Computed values

Q: What does DD-r²SCAN give for a Li substitutional on Al in α-Al₂O₃ (total magnetization (μB): 1 for q = -1, 0 for q = -2)?
A: The mass-weighted displacement ΔQ between the charge states (-1/-2) is 1.64 amu^½ Å and the largest displacement of an atom between the charge states (-1/-2) is 0.18 Å.

Q: What does DD-r²SCAN give for a La substitutional on Zr in ordered Hf₀.₅Zr₀.₅O₂ (space group Pc) (total magnetization (μB): 2 for q = +1, 1 for q = 0) (remark: the same atoms are lower as another defect)?
A: The mass-weighted displacement ΔQ between the charge states (+1/0) is 3.00 amu^½ Å and the largest displacement of an atom between the charge states (+1/0) is 0.20 Å.